Ir10VNb (C2/m, monoclinic), lattice parameters set to ZrNbIr10 values / vdW-DF-cx / calculated bandgap: 0.0 eV
Ba6SSe3Te2 (C2/m, monoclinic), (100) biaxial strain, ε = -1.6% / r²SCAN / calculated bandgap: 2.0 eV
α-B (R-3m, rhombohedral) / PBE0 / calculated bandgap: 2.7 eV [experimental value: B (phase not stated): band gap 1.55 eV (298 K)]
Pd3Fe (P4/mmm, tetragonal) / HISS / calculated bandgap: 0.0 eV [experimental value: Pd3Fe (Pm-3m): band gap 0 eV (a metal, no gap)]
scheelite-type MoBaO4, uniaxial strain ε = +1.5% along [100] / HSE06 / calculated bandgap: 5.7 eV [experimental value: unstrained MoBaO4 (scheelite, I41/a): optical gap 4.3 eV (powder, solid-state synthesis at 900 C, crystallite size 154 nm, UV-Vis absorption)]
CuAuBi2Te6 (Cm), +1.6% uniaxial strain along [001] / HSE06 / calculated bandgap: 0.5 eV
NbAg4 (C2/m), on the lattice of VAg4 / HSE06 / calculated bandgap: 0.0 eV
NbTaO5 (Pmc21, orthorhombic) / HSE06 / calculated bandgap: 4.0 eV